a-Al2O3 with a surface OH coverage of 7.2 per nm², reaction C3H9OSi* + H* → C3H10OSi at a full inhibitor layer of chlorotrimethylsilane (bound by SiMe3Cl + H* → SiC3H9* + HCl; 2.7 per nm²), 1.11 nm² periodic slab model by r2SCAN+rVV10 (remark: one patch of a glass that a learned potential made; the slab has a lower form) => Bader net atomic charge of the reacting Al at the saddle point 2.59 e, Bader net atomic charge of the reacting H at the saddle point 0.64 e